HSE06 on r2SCAN geometries predicts that a Ga atom (bonded to 4 O; 3.89 Å from the defect) at an O vacancy with one H 4.1 Å away (charge -1; as H on metal; the missing O was bonded to 2 Ga and 1 Zn; the metals nearest to the vacant site are In at 2.0 Å, In at 2.1 Å, In at 2.4 Å, Ga at 2.8 Å and Ga at 3.5 Å) in amorphous form of InGaZnO₄ (remark: such values missed their lab check; a learned potential made the glass; it may ionize in a larger cell; metals trap two of the electrons, and in HSE06 such forms are almost never as stable as charge +1) has a quadrupole coupling C_Q of ⁷¹Ga of -27.0 MHz.

DFT-r2SCAN predicts that a Ga atom (bonded to 4 O; 3.03 Å from the defect) at interstitial H (charge -1; as a hydroxyl; nearest metals Ga at 2.5 Å, In at 2.7 Å, Ga at 2.8 Å, Ga at 3.0 Å and In at 3.1 Å) in amorphous In-Ga oxide (In:Ga = 1:2) (remark: such values missed their lab check; a learned potential made the glass; metals trap two of the electrons, and in HSE06 such forms are almost never as stable as charge +1) has a quadrupole coupling C_Q of ⁷¹Ga of 13.6 MHz and a field-gradient asymmetry η of 0.81.

LAK on r2SCAN geometries predicts that a Ga atom (bonded to 4 O; 3.90 Å from the defect) at an O vacancy holding two H (charge 0; as two H on metals; the missing O was bonded to 2 In and 2 Ga; nearest metals Ga at 2.2 Å, In at 2.3 Å, In at 2.4 Å, Ga at 2.5 Å and In at 3.4 Å) in a-In–Ga–Zn–O with cation ratio In:Ga:Zn = 2:3:1 (remark: such values missed their lab check; a learned potential made the glass; the sign means little, as η is near 1) has a quadrupole coupling C_Q of ⁷¹Ga of 15.6 MHz.

HSE06 on r2SCAN geometries gives a Ga atom (bonded to 4 O; 3.96 Å from the defect) at an O vacancy with two H 3.4 and 5.8 Å away (charge +2; as one H on metal and a hydroxyl; the missing O was bonded to 2 Ga and 1 Zn; the metals nearest to the vacant site are Ga at 1.7 Å, Ga at 2.0 Å, Zn at 2.2 Å, Ga at 3.3 Å and Zn at 3.4 Å) in amorphous oxide of Ga and Zn in the atomic ratio 2:1 (remark: such values missed their lab check; a learned potential made the glass; includes a lasting rearrangement of the glass) a quadrupole coupling C_Q of ⁷¹Ga of -22.1 MHz.

HSE06 on r2SCAN geometries gives a Ga atom (bonded to 5 O; 1.99 Å from the defect) at an O vacancy with two H 2.7 and 4.2 Å away (charge +2; as one H on metal and a hydroxyl; the missing O was bonded to 3 Ga; the metals nearest to the vacant site are Ga at 2.0 Å, Ga at 2.1 Å, Ga at 2.4 Å, Ga at 2.8 Å and Ga at 3.4 Å) in amorphous oxide of Ga and Zn in the atomic ratio 5:1 (remark: such values missed their lab check; a learned potential made the glass) a quadrupole coupling C_Q of ⁷¹Ga of -11.3 MHz.

LAK on r2SCAN geometries predicts that a Ga atom (bonded to 5 O at 1.90 to 1.99 Å) in amorphous oxide of In and Ga in the atomic ratio 1:1 (defect-free, quenched sample 7) (remark: such values missed their lab check; a learned potential made the glass) has a quadrupole coupling C_Q of ⁷¹Ga of 19.9 MHz.

LAK on r2SCAN geometries gives a Ga atom (bonded to 4 O; 3.32 Å from the defect) at interstitial H (charge -1; as a hydroxyl; nearest metals Zn at 2.7 Å, In at 2.7 Å, In at 3.1 Å, Zn at 3.2 Å and Ga at 3.3 Å) in a-In–Ga–Zn–O with cation ratio In:Ga:Zn = 1:4:1 (remark: such values missed their lab check; a learned potential made the glass; metals trap two of the electrons, and in HSE06 such forms are almost never as stable as charge +1) a quadrupole coupling C_Q of ⁷¹Ga of 22.5 MHz.

LAK on r2SCAN geometries gives a Ga atom (bonded to 5 O; to 4 O without the defect; 2.37 Å from the defect) at interstitial H (charge -1; as a hydroxyl; nearest metals Zn at 2.4 Å, Ga at 2.4 Å, Zn at 2.4 Å, Zn at 2.6 Å and Ga at 3.2 Å) in amorphous Ga-Zn oxide (Ga:Zn = 1:1) (remark: such values missed their lab check; a learned potential made the glass; metals trap two of the electrons; includes a lasting rearrangement of the glass) a quadrupole coupling C_Q of ⁷¹Ga of -25.7 MHz.

LAK on r2SCAN geometries predicts that a Ga atom (bonded to 6 O at 1.92 to 2.18 Å) in amorphous form of Ga₂O₃ (defect-free, quenched sample 8) (remark: such values missed their lab check; a learned potential made the glass) has a quadrupole coupling C_Q of ⁷¹Ga of 22.3 MHz.

LAK on r2SCAN geometries predicts that a Ga atom (bonded to 5 O at 1.87 to 2.13 Å) in amorphous oxide of In and Ga in the atomic ratio 2:1 (defect-free, quenched sample 6) (remark: such values missed their lab check; a learned potential made the glass; the sign means little, as η is near 1) has a quadrupole coupling C_Q of ⁷¹Ga of -18.4 MHz.

HSE06 on r2SCAN geometries gives a Ga atom (with a share of the trapped electrons; neighbours O at 1.92, 1.92 and 1.99 Å; nearest metal Zn at 2.44 Å; 1.73 Å from the defect) at an O vacancy holding one H (charge -1; as H on metal; the missing O was bonded to 2 In and 1 Ga; nearest metals Zn at 1.6 Å, Ga at 1.7 Å, In at 2.3 Å, In at 2.5 Å and In at 3.7 Å) in a-In–Ga–Zn–O with cation ratio In:Ga:Zn = 1:2:1 (remark: such values missed their lab check; a learned potential made the glass; metals trap two of the electrons, and in HSE06 such forms are almost never as stable as charge +1) a quadrupole coupling C_Q of ⁷¹Ga of -27.4 MHz and a field-gradient asymmetry η of 0.70.

DFT-r2SCAN predicts that a Ga atom (bonded to 4 O; 3.96 Å from the defect) at an O vacancy (charge +2; the missing O was bonded to 3 Ga; nearest metals Ga at 2.1 Å, Ga at 2.3 Å, Ga at 2.7 Å, Ga at 2.7 Å and Ga at 3.8 Å) in amorphous In-Ga oxide (In:Ga = 1:5) (remark: such values missed their lab check; a learned potential made the glass) has a quadrupole coupling C_Q of ⁷¹Ga of 31.8 MHz and a field-gradient asymmetry η of 0.10.